DFT results

According to a dielectric-dependent hybrid+SOC, β-Al0.25In0.25Ga1.5O3/β-Al0.5In0.25Ga1.25O3 on β-Al0.5In0.25Ga1.25O3(−201) has an electron barrier from the first layer into the second of 0.170 eV, a calculated first layer's gap of 5.00 eV and a calculated second layer's gap of 5.13 eV.